Simulation summary

Task: estimate the HSE06 result for missing O atom with 2 H atoms added, near the boundary of amorphous Al2O3 on amorphous InGa3Zn2O8 (0.3 Å from interface 1 on the amorphous InGa3Zn2O8 side) (remark: one site in one model; shallow levels aren't counted; the passivant doesn't stay bonded at the defect; a nearby site is lower; a lower state of another sort isn't counted; includes a wider rearrangement of the stack; its depth differs with its charge).
Answer: stable charge state at the VBM of amorphous InGa3Zn2O8 4 e and charge state of lowest formation energy at the conduction band minimum of amorphous InGa3Zn2O8 2 e

Task: estimate the HSE06 result for substitutional Mg on an Ga site near the amorphous HfO2/amorphous InGa3Zn2O8 interface (2.9 Å from interface 1 on the amorphous InGa3Zn2O8 side) (remark: one site in one model; shallow levels aren't counted).
Answer: stable charge state at the VBM of amorphous InGa3Zn2O8 1 e and charge state of lowest formation energy at the conduction band minimum of amorphous InGa3Zn2O8 -1 e